First-principles data

| formula | case | theory | remark | result |
|---|---|---|---|---|
| methylated amorphous SiO2 (a model of SiOCH), with 2.8 Si-CH3 and 1.4 OH per nm² | reaction O-H* + TiBr4 → O-TiBr3* + HBr at a full inhibitor layer of (dimethylamino)trimethylsilane (bound by SiMe3(NMe2) + H* → SiC3H9* + C2H7N; 0.7 per nm²), 1.45 nm² cell | r2SCAN+rVV10 | not checked against measurements; one patch of a glass that a learned potential made; the slab may have a lower form | transition-state energy referenced to the reactants at infinite separation 0.53 eV; E_a from the adsorbed state 1.04 eV; ΔE_TS = E_TS(with inhibitor) − E_TS(without inhibitor), best site on each surface 0.56 eV; reaction energy to the adsorbed products, relative to the separated reactants 0.04 eV; E(separated products) − E(separated reactants) 0.45 eV |
| a-Si3N4 with 4.3 NH2/nm² and 4.3 NH/nm² | reaction N-H* + Hf(MeCp)2Me(OMe) → N-Hf(MeCp)2Me* + MeOH (Hf(MeCp)2Me(OMe) = methoxo(methyl)bis(methylcyclopentadienyl)hafnium) at a full inhibitor layer of acetylacetone (enol) (bound by Hacac + NH2* → C5H7O2* + NH3; 3.4 per nm²), 1.16 nm² cell | r2SCAN+rVV10 | not checked against measurements; from a constrained structure, not a true saddle; its edge-sharing tetrahedra may be unusually reactive; one patch of a glass that a learned potential made; the slab has a lower form | transition-state energy referenced to the reactants at infinite separation 7.68 eV; E_a from the adsorbed state 8.49 eV; ΔE_TS = E_TS(with inhibitor) − E_TS(without inhibitor), best site on each surface 7.76 eV |
| bare Ru(0001) | reaction [C4H9S]* + HfI4 → I* + [C4H9S]HfI3 at a full inhibitor layer of butanethiol (bound by BuSH → C4H9S* + ½ H2; 5.7 per nm²), 1.57 nm² cell | r2SCAN+rVV10 | not checked against measurements; a higher saddle may lie on the way; an inhibitor lifts off the surface, over an unknown barrier; includes a rearrangement of the surface; the top may be a constrained point on the way into the layer | transition-state energy referenced to the reactants at infinite separation 1.94 eV |
| bare W(110) surface | reaction Si2Cl6 → Si2Cl3* + Cl* + Cl* + Cl* (in which further bonds part too), 1.13 nm² cell | rev-vdW-DF2//r2SCAN+rVV10 | r2SCAN+rVV10 missed its lab check on barriers | transition-state energy referenced to the reactants at infinite separation -0.57 eV |